DFT results

Sc2In2AlN5 (R3m), neutral H interstitial, 40-atom cell, from the pure elements by PBEsol -> formation energy E_f 1.89 eV
Cd₃S₂Te (#156), neutral oxygen interstitial defect (Oᵢ), under -3% of biaxial strain in the (0001) plane (on the ordered crystal's own axes), 24-atom cell, from the pure elements by SevenNet-l3i5 (machine-learned potential) -> formation energy E_f 0.58 eV
MgCdZn₂S₄ (#156), neutral sulfur vacancy (V_{S}) (next to 1 Cd and 3 Zn), 32-atom cell, from the pure elements by LDA (remark: doubtful: it includes the strain energy of another functional's geometry) -> formation energy E_f 4.03 eV
NiAs-type rhodium monotelluride, neutral rhodium vacancy (V_{Rh}), 32-atom cell, Rh-rich by PBEsol -> formation energy E_f -0.05 eV
InSbSe₃, neutral selenium-on-antimony antisite (Se_{Sb}) in a sheet, 20-atom cell, from the pure elements by PET-OMat-S (machine-learned potential) -> formation energy E_f 1.42 eV
NbMo2 (P-3m1), neutral Nb-on-Mo antisite, 27-atom cell, Nb-rich by PBEsol -> formation energy E_f -0.24 eV
In₃Al₂P₅ (#44), neutral aluminum vacancy (V_{Al}), 30-atom cell, from the pure elements by MACE-MPA-0 (machine-learned potential) -> formation energy E_f 3.79 eV
WIrO₄ (#109), neutral tungsten vacancy (V_{W}), 24-atom cell, from the pure elements by PBE -> formation energy E_f 2.60 eV
Mo₃WS₈ (#44), neutral tungsten-on-molybdenum antisite (W_{Mo}) (site 1 of 2), 24-atom cell, from the pure elements by r²SCAN+D3(BJ) -> formation energy E_f 0.21 eV
PdNi₃Si₄ (#6), neutral silicon vacancy (V_{Si}) (site 2 of 4), 32-atom cell, from the pure elements by PBEsol -> formation energy E_f 1.84 eV
Hf₃GeO₈ (#215), neutral hafnium vacancy (V_{Hf}), 24-atom cell, from the pure elements by PBE -> formation energy E_f 16.48 eV
YGe₂SbTe₅ (#156), neutral tellurium-on-antimony antisite (Te_{Sb}), 36-atom cell, from the pure elements by MACE-MPA-0 (machine-learned potential) (remark: doubtful: it includes the strain energy of another functional's geometry) -> formation energy E_f 0.76 eV
CaCuP (#194), neutral copper-on-phosphorus antisite (Cu_{P}), 24-atom cell, from the pure elements by PBEsol -> formation energy E_f 3.19 eV
zircon-type lutetium phosphate (#141), neutral interstitial oxygen (Oᵢ), 36-atom cell, from the pure elements by PBEsol -> formation energy E_f 2.33 eV
HfNbC₂ (#123), neutral niobium vacancy (V_{Nb}), 32-atom cell, from the pure elements by PBE (remark: doubtful: it includes the strain energy of another functional's geometry) -> formation energy E_f 6.00 eV
Al2GaAs3 (Cc), neutral Ga vacancy, 36-atom cell, from the pure elements by LAK (remark: doubtful: it includes the strain energy of another functional's geometry) -> formation energy E_f 4.47 eV
Hf4SnGeSi2O16 (P-4m2), neutral Si-on-Hf antisite (site 3 of 3), 24-atom cell, from the pure elements by MACE-MPA-0 (machine-learned potential) -> formation energy E_f 6.04 eV
LiCrS₂ (#12), neutral chromium vacancy (V_{Cr}), 32-atom cell, from the pure elements by AM05 (remark: doubtful: it includes the strain energy of another functional's geometry) -> formation energy E_f 3.57 eV
GaAl₅AsP₅ (#25), neutral phosphorus-on-aluminum antisite (P_{Al}) (next to 4 P), 24-atom cell, from the pure elements by SevenNet-l3i5 (machine-learned potential) -> formation energy E_f 2.38 eV
yttrium hexaboride (#221), neutral carbon interstitial defect (Cᵢ), 28-atom cell, B-rich by WC (remark: doubtful: it includes the strain energy of another functional's geometry) -> formation energy E_f 3.21 eV
2H-WSe2 (P63/mmc), neutral Se interstitial, 24-atom cell, W-rich by PBE+D3(BJ) -> formation energy E_f 4.73 eV
Ti₃Ag (#194), neutral nitrogen interstitial defect (Nᵢ), 24-atom cell, Ag-rich by LDA (remark: doubtful: it includes the strain energy of another functional's geometry) -> formation energy E_f -5.16 eV
TaNb3AsP3 (Cm), neutral P vacancy (site 3 of 3), 24-atom cell, from the pure elements by PET-OMat-S (machine-learned potential) -> formation energy E_f 4.05 eV
orthorhombic ditungsten carbide, neutral carbon vacancy (V_{C}), 24-atom cell, W-rich by PBE -> formation energy E_f 0.32 eV
WMoC2 (Pmm2), neutral W vacancy, 32-atom cell, from the pure elements by PET-OMAD-S (machine-learned potential) -> formation energy E_f 5.22 eV
Ba2TiSnO6 (Amm2), neutral O vacancy (next to 1 Sn and 1 Ti), 40-atom cell, from the pure elements by r2SCAN -> formation energy E_f 4.70 eV
TiIrSi (Pnma), neutral Si-on-Ir antisite, 24-atom cell, from the pure elements by PET-OMat-S (machine-learned potential) -> formation energy E_f 1.89 eV
HfZrTiN₃ (#156), neutral titanium vacancy (V_{Ti}), 24-atom cell, from the pure elements by PBEsol -> formation energy E_f 3.58 eV
Hf4C3N (R-3m), neutral N-on-C antisite (site 1 of 2), 32-atom cell, from the pure elements by PBE (remark: doubtful: it includes the strain energy of another functional's geometry) -> formation energy E_f -2.04 eV
PtSeTe (#156), neutral platinum-on-tellurium antisite (Pt_{Te}), 27-atom cell, from the pure elements by PBE (remark: doubtful: it includes the strain energy of another functional's geometry) -> formation energy E_f 0.89 eV
LiH₂N (#5), neutral hydrogen vacancy (V_{H}) (site 1 of 2), 32-atom cell, from the pure elements by r2SCAN (remark: doubtful: it includes the strain energy of another functional's geometry) -> formation energy E_f 2.30 eV
BiFeO₂S (#99), neutral iron-on-bismuth antisite (Fe_{Bi}), 30-atom cell, from the pure elements by LDA (remark: doubtful: it includes the strain energy of another functional's geometry) -> formation energy E_f 1.44 eV